Computed values

compound	space group	case	method	remark	result
rhombohedral HfTaNb₂C₄	R3m, No. 160	-	DFT-HSE06	-	D(E) averaged from about 0.4 eV below to about 0.4 eV above EF 0.252 states/eV per atom
tetragonal BaSr₄Ca₄	I4/mmm, No. 139	neutral Ba-on-Ca antisite defect, 27-atom cell	DFT-HSE06	-	D(E) averaged from about 0.4 eV below to about 0.4 eV above EF 1.002 states/eV per atom
trigonal Nb₂Mo₂S₃Se₅	P3m1, No. 156	-	r²SCAN+rVV10	-	D(E) averaged from about 0.4 eV below to about 0.4 eV above EF 0.411 states/eV per atom
trigonal AgTeF₆	P3̄1c, No. 163	Se dopant on a Te site, 1 in 4	DFT-HSE06	-	D(E) averaged from about 0.4 eV below to about 0.4 eV above EF 0.162 states/eV per atom
Ta3B4	Immm	Ca substituting for Ta (7-fold site), 1 in 15	r²SCAN+SOC	-	D(E) averaged from about 0.4 eV below to about 0.4 eV above EF 0.218 states/eV per atom
monoclinic Y₂TiMnGa₂B	Cm, No. 8	-	DFT-PBEsol	-	D(E) averaged from about 0.4 eV below to about 0.4 eV above EF 0.850 states/eV per atom; spin polarization near the Fermi level -15.90 %; isotropic shear modulus μ (Hill approximation) 41.30 GPa; aggregate Young's modulus Y (VRH) 108.4 GPa; ω_max(Γ) of the simulation cell 618.0 cm⁻¹; maximum spin magnetic moment on a single atom 1.091 μB
Hf3TiTe8	R-3m	-	rVV10	-	D(E) averaged from about 0.4 eV below to about 0.4 eV above EF 0.370 states/eV per atom; isotropic shear modulus μ (Hill approximation) 12.69 GPa; aggregate Young's modulus Y (VRH) 33.11 GPa; elastic stiffness c11 69.22 GPa; elastic stiffness c12 16.67 GPa; elastic stiffness c13 13.80 GPa
CaMnRuSi2	I-4m2	Ga substituting for Si, 1 in 10	r²SCAN+rVV10	-	D(E) averaged from about 0.4 eV below to about 0.4 eV above EF 0.485 states/eV per atom; spin polarization near the Fermi level -15.91 %; total spin magnetic moment of the cell 14.04 μB; maximum spin magnetic moment on a single atom 3.303 μB
monoclinic Sr₃Pt₄Ge₂	C2/m, No. 12	Ba dopant on a Sr site (12-fold site), 1 in 9	HSE03	-	D(E) averaged from about 0.4 eV below to about 0.4 eV above EF 0.369 states/eV per atom
monoclinic Ti₃GaC	C2/m, No. 12	-	MS1	-	D(E) averaged from about 0.4 eV below to about 0.4 eV above EF 0.696 states/eV per atom
Hf4CuGaC2	P-6m2	Li substituting for Cu, 1 in 4	DFT-PBEsol	-	D(E) averaged from about 0.4 eV below to about 0.4 eV above EF 0.509 states/eV per atom
tetragonal YSnSe₂O	P4/nmm, No. 129	neutral Se vacancy defect (4-fold site), 30-atom cell	DFT (LDA)	-	D(E) averaged from about 0.4 eV below to about 0.4 eV above EF 0.210 states/eV per atom
CuAl2-type Ta₂Ni	-	-	vdW-DF-cx	-	D(E) averaged from about 0.4 eV below to about 0.4 eV above EF 0.916 states/eV per atom
tetragonal Nb₆WRh	I4/mmm, No. 139	Ni dopant on a Rh site, 1 in 4	DFT-HSE06	-	D(E) averaged from about 0.4 eV below to about 0.4 eV above EF 0.614 states/eV per atom
hexagonal Mg₂FeGa₃	P6₃/mmc, No. 194	neutral H at an interstitial site, 36-atom cell	DFT-HSE06	-	D(E) averaged from about 0.4 eV below to about 0.4 eV above EF 0.223 states/eV per atom; spin polarization near the Fermi level -7.70 %; total spin magnetic moment of the cell 13.2 μB; maximum spin magnetic moment on a single atom 2.727 μB
triclinic CaPd₂Au₁₀	P1̄, No. 2	neutral Pd interstitial, 26-atom cell	DFT-PBEsol	-	D(E) averaged from about 0.4 eV below to about 0.4 eV above EF 0.351 states/eV per atom
tetragonal RhAl₃	P4₂/mnm, No. 136	Ir dopant on a Rh site, 1 in 8	DFT (LDA)	-	D(E) averaged from about 0.4 eV below to about 0.4 eV above EF 0.222 states/eV per atom
trigonal PdNi₃GeSi	P3m1, No. 156	Zn dopant on a Pd site, 1 in 6	r²SCAN+rVV10	-	D(E) averaged from about 0.4 eV below to about 0.4 eV above EF 0.459 states/eV per atom
tetragonal SrRh₂Zn₂	I4/mmm, No. 139	-	DFT-PBEsol	-	D(E) averaged from about 0.4 eV below to about 0.4 eV above EF 0.607 states/eV per atom
Y8Pt3PSe4	R-3m	Pb substituting for Pt, 1 in 6	DFT-PBEsol	-	D(E) averaged from about 0.4 eV below to about 0.4 eV above EF 0.581 states/eV per atom
Sn₃Se₄	-	Bi dopant on a Sn site (site 1 of 2) in a sheet, 1 in 12	DFT-PBEsol	-	D(E) averaged from about 0.4 eV below to about 0.4 eV above EF 0.432 states/eV per atom
orthorhombic Ta₂WVS₈	Pmm2, No. 25	-	DFT-PBEsol	-	D(E) averaged from about 0.4 eV below to about 0.4 eV above EF 0.445 states/eV per atom; spin polarization near the Fermi level -8.65 %; maximum spin magnetic moment on a single atom 1.319 μB
orthorhombic La₂RhPt₃Si₄	C222, No. 21	Ca dopant on a La site, 1 in 6	DFT-PBEsol	-	D(E) averaged from about 0.4 eV below to about 0.4 eV above EF 0.501 states/eV per atom
Lu2PdCu	Pmc21	-	DFT-HSE06	-	D(E) averaged from about 0.4 eV below to about 0.4 eV above EF 0.512 states/eV per atom
tetragonal Y₂ScInO	P4/mmm, No. 123	neutral Y-on-In antisite defect, 30-atom cell	vdW-DF-cx	-	D(E) averaged from about 0.4 eV below to about 0.4 eV above EF 0.800 states/eV per atom
tetragonal Zr₂NbCN₂	I4/mmm, No. 139	-	optB88-vdW	-	D(E) averaged from about 0.4 eV below to about 0.4 eV above EF 0.316 states/eV per atom
rhombohedral Hf₂InN	R3̄m, No. 166	As dopant on a N site, 1 in 7	DFT (LDA)	-	D(E) averaged from about 0.4 eV below to about 0.4 eV above EF 0.386 states/eV per atom
Cr3Ru	P4/mmm	W substituting for Cr (13-fold site), 1 in 24	DFT-PBEsol	-	D(E) averaged from about 0.4 eV below to about 0.4 eV above EF 1.080 states/eV per atom; spin polarization near the Fermi level 11.50 %; total spin magnetic moment of the cell 6.874 μB; maximum spin magnetic moment on a single atom 0.696 μB
A15 Cr₃Ir	-	Ag dopant on an Ir site, 1 in 8	DFT-r2SCAN	-	D(E) averaged from about 0.4 eV below to about 0.4 eV above EF 1.287 states/eV per atom
hexagonal Mn	P6₃/mmc, No. 194	Ni on a lattice site (site 1 of 2), 16.7% Ni	TM	doubtful: the average over energy may be far from the value at the Fermi level itself, and can even change the other way	D(E) averaged from about 0.4 eV below to about 0.4 eV above EF 1.387 states/eV per atom
tetragonal Mg₂Rh₄SnGe	P4/mmm, No. 123	neutral Mg-on-Sn antisite defect, 32-atom cell	DFT-HSE06	-	D(E) averaged from about 0.4 eV below to about 0.4 eV above EF 0.166 states/eV per atom
tetragonal Ti₄Ru₅Si	P4/mmm, No. 123	neutral Ru vacancy defect (site 1 of 3), 40-atom cell	BEEF-vdW	-	D(E) averaged from about 0.4 eV below to about 0.4 eV above EF 0.363 states/eV per atom